Computed values

Within r²SCAN+rVV10, LaAgZnAs2 (space group P3m1) is found to have a density of 6.82 g cm⁻³, a ΔE vs. competing phases of 29 meV/atom and a cohesive energy per atom of 3.85 eV/atom.
SrPd2Zn3 (space group P6/mmm) was studied in r²SCAN+rVV10, where its density equals 7.60 g cm⁻³, its ΔE vs. competing phases equals -16 meV/atom, its cohesive energy per atom equals 3.18 eV/atom and its DOS(E_F) equals 0.42 per eV per atom.
Within DFT (r2SCAN), Ag2GeTeSe2 (space group Imm2) is found to have a density of 5.74 g cm⁻³, a ΔE vs. competing phases of 23 meV/atom, a cohesive energy per atom of 3.01 eV/atom and a DOS(E_F) of 0.01 per eV per atom.
Ti4SnSe8 (space group R-3m) was studied in r²SCAN+rVV10, where its density equals 5.04 g cm⁻³, its ΔE vs. competing phases equals 42 meV/atom, its cohesive energy per atom equals 4.61 eV/atom and its DOS(E_F) equals 0.50 per eV per atom.
BeCdSi2As4 (space group I-4) was studied in DFT (r2SCAN), where its density equals 4.64 g cm⁻³, its ΔE vs. competing phases equals 44 meV/atom and its cohesive energy per atom equals 3.42 eV/atom.
CuCd2AlSe4 (space group I-4) was studied in DFT (r2SCAN), where its density equals 5.25 g cm⁻³, its ΔE vs. competing phases equals 4 meV/atom and its cohesive energy per atom equals 3.22 eV/atom.
Pt2Cu3 (space group R-3m) was studied in DFT (r2SCAN), where its density equals 14.55 g cm⁻³, its ΔE vs. competing phases equals 33 meV/atom, its cohesive energy per atom equals 4.75 eV/atom and its DOS(E_F) equals 0.36 per eV per atom.
Within DFT-PBEsol, YCuSb2 (space group P4/nmm) is found to have a density of 7.51 g cm⁻³, a ΔE vs. competing phases of -9 meV/atom and a DOS(E_F) of 0.27 per eV per atom.